compound & space group & case & theory & density of electronic states g(E) within roughly 0.2 eV on either side of the Fermi level [states/eV per atom] \\
\hline
Al4CoRu & R-3m, no. 166 & - & PBE & 0.521 \\
Cu2Sb2Sr (100) surface & P4/nmm, no. 129 & 4.5 Å film & PBE & 0.396 \\